Calculated properties

Within r2SCAN+SOC, a neutral Sr vacancy in SrCaZn2Si2 (P-3m1) (24-atom cell, from the pure elements) is found to have a formation energy of 3.60 eV.
A neutral interstitial carbon atom in Hf4Mn (I4/m) (25-atom simulation cell, Hf-rich chemical potentials) was studied in r2SCAN+rVV10, where its formation energy equals -1.67 eV.
Within vdW-DF-C09, neutral antisite arsenic on the sulfur sublattice (next to 1 S) in a sheet of AsS2 (30-atom simulation cell, S-rich chemical potentials) (remark: doubtful: it includes the strain energy of another functional's geometry) is found to have a formation energy of 1.32 eV.
A neutral interstitial lithium atom in Zn4S2SeTe (I-4) (32-atom host supercell, chemical potentials taken from the elemental phases) was studied in r2SCAN+SOC (remark: doubtful: it includes the strain energy of another functional's geometry), where its formation energy equals 0.99 eV.
Within DFT-r2SCAN, a neutral Zr-on-Ge antisite in Zr2Cu2GeSiSb2 (P-4m2) (32-atom cell, from the pure elements) is found to have a formation energy of 2.14 eV.
Neutral antisite zinc on the magnesium sublattice (site 2 of 3) in ordered Mg0.75Zn0.25O (C2/m) (32-atom host supercell, chemical potentials taken from the elemental phases) was studied in DFT-HSE06 (remark: doubtful: it includes the strain energy of another functional's geometry), where its formation energy equals 2.61 eV.
A neutral cadmium-site vacancy (site 3 of 4) in Cd4Zn2S3Te3 (P1) (24-atom host supercell, chemical potentials taken from the elemental phases) was studied in DFT-HSE06 (remark: doubtful: it includes the strain energy of another functional's geometry), where its formation energy equals 3.66 eV.
A neutral tellurium-site vacancy (site 4 of 5) in ordered ZnSe0.125Te0.875 (Cm) (32-atom host supercell, chemical potentials taken from the elemental phases) was studied in DFT (LDA) (remark: doubtful: it includes the strain energy of another functional's geometry), where its formation energy equals 3.39 eV.